Calculated properties

Formula	Space group	System	experimental value	Theory	Remark	Result
Hg2SeTe	P3m1	-	-	r²SCAN	-	calculated density 7.759 g/cc; mean nearest-neighbour distance 2.742 angstrom; lattice parameter a 4.509 angstrom; c-axis lattice parameter 22.16 angstrom; ⟨dNN⟩ (Hg site, 4-fold coordination) 2.766 angstrom
tetragonal K2O	#136	-	-	GGA-PBEsol	-	CBM effective mass 0.37 m_e
monoclinic CrAu4	#12	(001) biaxial strain, ε∥ = +4.5%, ε⊥ = 0	-	HSE	-	magnetic moment per atom 0.00 Bohr magnetons per atom
orthorhombic InAl3P3As	#25	-	-	GGA-PBEsol	-	incompressibility 78 GPa
tetragonal KNaLi2Se2	#99	-	-	GGA-PBEsol	-	lowest zone-centre optic mode frequency (negative when imaginary) 91.84 cm^-1; mean high-frequency relative permittivity 4.391; mean long-wavelength refractive index 2.095; refractive index difference ne − no -0.034
hexagonal SnMgSe2	#186	-	-	LDA	without LO-TO splitting	ω_max(Γ) 316 cm^-1
Mg3ZrPt4	Im-3m	-	-	PET-OMat-S (machine-learned potential)	without LO-TO splitting	ω_max(Γ) 282 cm^-1
TiV2WN4	P3m1	-	-	GGA-PBEsol	-	incompressibility 345 GPa
rock-salt SrO	Fm-3m	-0.8% uniaxial strain along [111]	unstrained SrO (NaCl type, Fm-3m): smallest direct gap 5.79 eV (single crystal, 2 K, direct gap at X point)	GGA-PBEsol	-	theoretical min. direct gap 3.222 eV
Cd3HgS2Se2	Pmm2	-	-	GGA-PBEsol	-	cell volume per atom 26.5 A^3/atom
tetragonal MgGaAl	#107	-	-	MS-B86bl	-	formation energy -0.04 eV/atom
tetragonal Zr2MoPd	#123	-	-	MACE-MPA-0 (machine-learned potential)	-	cell volume per atom 18.5 A^3/atom
Na2Li2Zn2SeS3	Cm	-	-	GGA-PBEsol	-	cell volume per atom 18.5 A^3/atom
rhombohedral HfTeF2	#160	-	-	GGA-PBEsol	-	lowest zone-centre optic mode frequency (negative when imaginary) 126.4 cm^-1; mean high-frequency relative permittivity 8.921; mean long-wavelength refractive index 2.987
NaBaSb	P4/nmm	on the lattice of NaBaAs	-	B3PW91	-	theoretical electronic band gap 1.11 eV
tetragonal MoCo	#123	(001) in-plane biaxial strain of +2%	-	LDA	-	electronic density of states near the Fermi level (within about 0.2 eV) 0.751 states/eV per atom; average Fermi velocity 4.565 10⁵ m/s; energy relative to the unstrained structure 14.99 meV per atom; average in-plane stress (tensile positive) 9.495 GPa